Calculated properties

FeNdTe3 [Pnma] | HSE06+D3 (remark: 4f moments left out) | magnetic moment 0.62 μB/atom
Mo2NiN3 [P63/mmc] | r²SCAN | magnetic moment 0.00 μB/atom
GaLaO3 [P4/mbm] | r²SCAN | magnetic moment 0.00 μB/atom
ScB3S6 [P-6] | r2SCAN+rVV10 | magnetic moment 0.00 μB/atom
OsFeO4 [C2/m] | r2SCAN+U | magnetic moment 0.00 μB/atom
AlHf3N5 [P63/mmc] | r²SCAN | magnetic moment 0.00 μB/atom
AlRhMn6 [Amm2] | r²SCAN | magnetic moment 0.95 μB/atom
NaAlGe2Se2 [R3m] | r2SCAN+rVV10 | magnetic moment 0.00 μB/atom
Zr3Os4Zn [Im-3m] | r²SCAN | magnetic moment 0.00 μB/atom
NaIO3 [R3c] | r²SCAN | magnetic moment 0.00 μB/atom
Al6B [Cmcm] | r²SCAN | magnetic moment 0.00 μB/atom
MoZr3N5 [P2/m] | r²SCAN | magnetic moment 0.00 μB/atom